First-principles data

r2SCAN with a full core hole predicts that an O atom (of a hydroxyl; neighbours Ga at 1.88 Å (which has 4 O), Zn at 1.93 Å (4 O); H at 1.005 Å; 1.0 Å from the defect) at interstitial H (charge +1; as a hydroxyl; nearest metals Ga at 2.5 Å, Zn at 2.5 Å, Zn at 2.9 Å, In at 3.1 Å and In at 3.4 Å) in low-density amorphous structure of InGaZnO4 at 5.24 grams per cubic centimetre (1 eV broadening, energy scale calibrated to ZnO's measured peak) (remark: such values missed their lab check; a learned potential made the glass) has an onset of the O K-edge absorption (where the cross-section reaches 0.25 Mb) of 533.88 eV, a centroid of the O K-edge absorption (over 528 to 548 eV) of 539.58 eV, a peak energy of the O K-edge absorption (1st of 2 peaks) of 536.6 eV and a peak energy of the O K-edge absorption (2nd of 2 peaks) of 539.8 eV.